Simulation summary

TASK gives MgZn3Se2Te2 (space group Pmm2) a calculated smallest valence-to-conduction band gap at the same k-point of 2.693 eV.

HSE06 predicts that CeNF (space group #166) (+5.4% shear strain between [1-100] and [0001]) has a calculated smallest valence-to-conduction band gap at the same k-point of 2.251 eV, a strain energy of 9.545 meV per atom and a shear stress of 3.967 GPa.

PBEsol gives Cd<sub>3</sub>STe<sub>2</sub> (space group #44) a calculated smallest valence-to-conduction band gap at the same k-point of 0.478 eV.

HSE06 predicts that SrMg3PbN4 (space group Cm) has a calculated smallest valence-to-conduction band gap at the same k-point of 1.360 eV.

HSE06 gives Ga<sub>2</sub>AlAs<sub>3</sub> (space group #21) a calculated smallest valence-to-conduction band gap at the same k-point of 1.779 eV.

HSE06 gives yttrium oxytelluride (Y<sub>2</sub>O<sub>2</sub>Te) (space group #139) (+2% biaxial strain in the (110) plane, other dimensions held) a calculated smallest valence-to-conduction band gap at the same k-point of 2.894 eV and a directional harmonic mean hole mass ⟨1/m<sub>h</sub>*⟩⁻¹ of 0.422 m0.

DD-r²SCANH gives C<sub>5</sub>FeO<sub>5</sub> (space group #15) a calculated smallest valence-to-conduction band gap at the same k-point of 6.870 eV.

mBEEF gives C10H8N2O2Te (space group P-1) a calculated smallest valence-to-conduction band gap at the same k-point of 2.015 eV.

r²SCAN+D3(BJ) predicts that Al<sub>8</sub>PAs<sub>5</sub>Sb<sub>2</sub> (space group #160) has a calculated smallest valence-to-conduction band gap at the same k-point of 1.149 eV.

HSE06 predicts that Mg<sub>2</sub>Cd<sub>2</sub>ZnS<sub>5</sub> (space group #160) (on the lattice of Mg2Cd2ZnSe5) has a calculated smallest valence-to-conduction band gap at the same k-point of 2.071 eV.

PBEsol predicts that Mg<sub>2</sub>ZnS<sub>2</sub>Se (space group #36) has a calculated smallest valence-to-conduction band gap at the same k-point of 2.640 eV.

HSE06 gives BaAg<sub>2</sub>O<sub>2</sub> (space group #141) a calculated smallest valence-to-conduction band gap at the same k-point of 3.083 eV.